First-principles data

sapphire (alumina), Al vacancy, M_tot = 2 μ_B at q = -1, M_tot = 1 μ_B at q = -2, metastable state at q = -1
functional: HISS
remark: such values missed their lab check
E_rel (q = -1, from the q = -2 geometry): 1.58 eV
S (q = -1, from the q = -2 geometry): 23
effective harmonic phonon energy of the q = -1 potential energy curve in the -1/-2 configuration coordinate diagram: 63 meV
E_rel (q = -2, from the q = -1 geometry): 1.71 eV
S (q = -2, from the q = -1 geometry): 23
effective harmonic phonon energy of the q = -2 potential energy curve in the -1/-2 configuration coordinate diagram: 68 meV

surface reaction MoO2(HCl)(NH)(ads) → MoO2(NH)(ads) + HCl(ads) on Mo/N-terminated β-Mo2N(001)
functional: RPBE//rev-vdW-DF2
remark: this method puts whole depositions too far uphill
energy of reaction with all species adsorbed separately: 0.07 eV

Al(CH3)2Br adsorbate on Mo(321)
functional: optB88-vdW//rev-vdW-DF2
remark: the same calculation in rev-vdW-DF2 missed its lab check; some starts fell apart, so it may be short-lived
adsorption energy (negative values indicate binding): -2.79 eV
formation energy (reference phases: Al(s), HBr(g), CH4(g), H2(g)): -2.85 eV

isolated MgO(210) slab of 9 cation planes built from the B1 (Fm-3m) phase, bare surfaces
functional: r2SCAN+rVV10
remark: not checked against measurements; the k-mesh can miss a band edge
mean IE of the two faces: 5.57 eV
E_vac − E_CBM averaged over both faces: 1.83 eV
calculated band-gap energy (counting any surface states): 3.8 eV

SiF3 on Si-terminated tetragonal WSi2(112)
functional: RPBE//rev-vdW-DF2
remark: the same calculation in rev-vdW-DF2 missed its lab check
formation energy (gas-phase references: HF, SiH4, H2): -3.98 eV

an isolated pair of neutral Ne and Tl atoms, lowest electronic state found, relative to the separate atoms
functional: scalar-relativistic Hartree-Fock
remark: not checked against measurements; lacks spin-orbit coupling, which matters here
energy relative to the separated atoms at R = 0.9 Å: 163.9 eV
energy relative to the separated atoms at R = 1 Å: 106.7 eV
energy relative to the separated atoms at R = 1.1 Å: 69.87 eV
energy relative to the separated atoms at R = 1.2 Å: 45.66 eV
energy relative to the separated atoms at R = 1.3 Å: 29.66 eV
energy relative to the separated atoms at R = 1.4 Å: 19.44 eV

one Ru adatom on strained Cu(100) (εxx = εyy = +3%)
functional: r2SCAN+rVV10
remark: the adatom is metastable, as it's lower once it enters or rearranges the surface
nearest-neighbor Cu distance at the lowest-energy site: 2.43 Å
adatom z coordinate at its ground-state site, with the clean surface's topmost atom at z = 0: 1.50 Å
net atomic charge from Bader analysis at the most stable site: -0.04 e
abs(ms) of the adatom from Hirshfeld partitioning, lowest-energy adsorption site: 2.24 μ_B

Ru(0001) with 4.0 Cl/nm² on the terrace, etch step *RuO2 + *Cl → RuO2Cl(g) (the Ru is an adatom, and takes Cl from the terrace), 1.01 nm^2 surface supercell
functional: RPBE//r2SCAN+rVV10
remark: not checked against measurements; a higher saddle may lie on the way; the open-shell product is less sure
overall activation barrier including product desorption (maximum energy increase from any state to a subsequent one): 3.04 eV